Calculated properties

At the r2SCAN meta-GGA level, NbCu$_{2}$KS$_{4}$ in Ama2 shows a density ρ of 3.40 g/cc, an energy relative to competing phases of -8 meV atom⁻¹ and a cohesive energy of 4.35 eV atom⁻¹.

According to HSE06+D3, SnHgAg$_{2}$Te$_{3}$S in Cm has a formation energy per atom of -0.2 eV atom⁻¹.

At the r2SCAN+U level, the (210) face of NiMg$_{6}$O$_{8}$ in Fm-3m (nonmagnetic calculation) (remark: may be polar) shows a surface energy σ of 1.9 J m-2.

According to HSE06 hybrid DFT, 2H-NbLiSe$_{2}$ in P6$_{3}$/mmc has a calculated lowest direct bandgap of 1.75 eV, a calculated band gap including spin-orbit coupling of 1.00 eV and a density ρ of 5.99 g/cc.

At the r2SCAN's harmonic phonons, and in part a learned potential's expansion of a structure that it relaxed and DFT didn't level, zinc-blende LiF in F-43m shows a ΔE$_{g}$(ZPR) with r²SCAN phonons of -1111 meV, a zero-point plus thermal band-gap renormalisation at 300 K (r²SCAN phonons) of -1404 meV and a slope of E$_{g}$(T) near 300 K with phonons from r2SCAN of -1.703 meV/K.

At the r2SCAN0 level, ordered Ba$_{0.5}$Sr$_{0.5}$O in R-3m shows a calculated lowest direct bandgap of 4.98 eV, a density ρ of 5.64 g/cc and an energy relative to competing phases of 24 meV atom⁻¹.

At the r2SCAN+rVV10 level, ordered Mg$_{0.5}$Cd$_{0.25}$Zn$_{0.25}$S in I-42m shows an atomic volume of 22 Å3/atom.

At the r2SCAN meta-GGA level, the (310) face of SnSc$_{5}$ in Cmcm shows an electron work function of 3.6 eV.

According to G0W0 from r2SCAN, with the vacuum from r2SCAN, the (100) face of Ga$_{2}$MgSiN$_{4}$ in Pmn2$_{1}$ (remark: from the mean of two faces 1.0 eV apart) has an ionization energy (G0W0) of 7.34 eV and an E$_{vac}$ − E$_{CBM}$ (G_0W_0) of 2.41 eV.

According to DFT (PBEsol), PbSe$_{2}$ in I4/mcm has a shear modulus μ of 21 GPa and an E of 55 GPa.

According to the study of doping limits (r2SCAN, against HSE06's band edges), ordered MgSn$_{0.5}$Ge$_{0.5}$N$_{2}$ in Pmn2$_{1}$ has an n-type doping limit below the CBM of -0.08 eV, a Fermi-level limit for hole doping, measured upward from the top of the valence band of 1.14 eV and a higher of the two doping limits, each measured into the gap from its band edge of 1.14 eV.

According to r2SCAN meta-GGA, Mg2Si5N8 in Cc has an electron DOS mass of 0.43 m₀, a DOS effective mass m$_{d}$* for holes of 5.09 m₀, a smallest vertical gap to the next band up among states near the conduction band edge of 1.06 eV, a m*$_{e}$ along the lightest axis of 0.43 m₀, a largest principal value of the conduction-band effective mass tensor of 0.48 m₀ and a magnitude of the exchange splitting of the conduction band edge of 0.00 eV.

At the r2SCAN meta-GGA level, DyAsO$_{4}$ in I4$_{1}$/amd shows a high-frequency dielectric constant ε$_{∞}$ (r2SCAN) of 3.36.

According to HSE06 hybrid DFT, HgO$_{2}$ in Pbca has a magnetic moment of 0.0 μ_B/atom.

According to r2SCAN+rVV10, V$_{3}$Nb$_{5}$S$_{20}$ in Cm has a calculated energy band gap of 0.0 eV.

According to r2SCAN meta-GGA, the (114) surface of alpha-MgPd3 in I4/mmm (remark: on (114), next to Pd) has a r2SCAN E$_{act}$ for H$_{2}$S_ads dissociation of 0.01 eV and an energy of the H$_{2}$S dissociation transition state with the r2SCAN functional of -0.706 eV.

According to r2SCAN+U+rVV10, NiCa$_{2}$O$_{3}$Cl in P4/nmm has a formation energy per atom of -2.4 eV atom⁻¹.

At the r2SCAN meta-GGA level, the (012) face of NiZr$_{2}$As in P2$_{1}$/m (nonmagnetic calculation) shows a surface energy σ of 1.5 J m-2.

At the r2SCAN meta-GGA level, the (111) face of InB$_{15}$As$_{8}$P$_{8}$ in C2 (remark: may be polar) shows a surface energy σ of 1.6 J m-2.

At the r2SCAN meta-GGA level, AlPt$_{2}$Ca$_{3}$ in Fd-3m shows a bulk modulus B$_{0}$ of 69 GPa.

According to the study of adsorption in BEEF-vdW (on RPBE's structures), the (001) surface of Ti2Ta3B6 in Amm2 (slab: large) has a standard deviation of the oxygen adsorption energy over the BEEF-vdW ensemble of 0.20 eV.

At the HSE06, as a correction to r2SCAN+rVV10 level, the (010) face of GaCdSbS in Pca2$_{1}$ shows an ionisation energy calculated with HSE06 of 5.19 eV and an EA (HSE06, most stable surface) of 3.79 eV.

According to r2SCAN meta-GGA, orthorhombic NiTiSi in Pnma has a formation energy per atom of -0.9 eV atom⁻¹.

According to DFT (PBEsol), Al$_{2}$ZrGe in I4/mmm has a bulk modulus B$_{0}$ of 114 GPa.

According to r2SCAN meta-GGA, IrNdSi$_{3}$ in I4mm (remark: 4f moments left out) has a magnetic moment of 0.0 μ_B/atom.

According to r2SCAN+rVV10, V$_{7}$AuCu$_{16}$Cs$_{8}$Se$_{32}$ in P1 has a formation energy per atom of -0.8 eV atom⁻¹.

At the r2SCAN+rVV10 level, the (100) surface of Bi3Te2Se2 in C2/m shows an electron work function of 3.9 eV.

According to r2SCAN+rVV10, CuAg$_{2}$PSe$_{4}$ in I-42m has a magnetic moment of 0.0 μ_B/atom.

At the r2SCAN meta-GGA level, BiIn7V8O28 in C2 shows a shear modulus μ of 38 GPa and an E of 103 GPa.

At the HSE06 hybrid DFT level, AlCuTeS in Cc shows a calculated lowest direct bandgap of 2.51 eV and a calculated band gap including spin-orbit coupling of 2.46 eV.

According to HSEsol, Cd$_{7}$Hg$_{16}$Mg$_{8}$PbS$_{32}$ in I-42m has a formation energy per atom of -0.7 eV atom⁻¹.

According to r2SCAN meta-GGA, Pt5ZnGa2 in Cmmm has an average vacancy-set energy of 0.82 eV.